Computed values

Within r2SCAN, the (Sn_Ga–N_As) defect complex in gallium arsenide GaAs (in the q = -1 charge state) (remark: such values missed their lab check, which had only other elements; one k-point can split like atoms by about 0.3 eV) is found to have a mean initial-state Ga 2p binding energy shift of 3 atoms at 2.5 Å from the defect centre, relative to the pristine crystal of -0.31 eV and a mean initial-state Ga 2p binding energy shift of 2 atoms at 5.6 Å from the defect centre, relative to the pristine crystal of -0.30 eV. Within r2SCAN, the (Te_As–C_As) defect complex in CuAu-I ordered InGaAs₂ (0 charge state, (001) monolayer superlattice of In and Ga planes approximating the largely random alloy) (remark: such values missed their lab check, which had only other elements; one k-point can split like atoms by about 0.3 eV) is found to have an initial-state ΔBE(Ga 2p) vs. defect-free crystal (single atom at r = 1.3 Å from defect center) of -0.01 eV, a mean initial-state In 3d binding energy shift of 2 atoms at 3.0 Å from the defect centre, relative to the pristine crystal of -0.04 eV, a mean initial-state In 3d binding energy shift of 2 atoms at 3.6 Å from the defect centre, relative to the pristine crystal of 0.18 eV, an initial-state ΔBE(Ga 2p) vs. defect-free crystal (single atom at r = 3.9 Å from defect center) of -0.27 eV, an initial-state ΔBE(Ga 2p) vs. defect-free crystal (single atom at r = 4.6 Å from defect center) of 0.29 eV and a mean initial-state In 3d binding energy shift of 2 atoms at 5.2 Å from the defect centre, relative to the pristine crystal of 0.12 eV.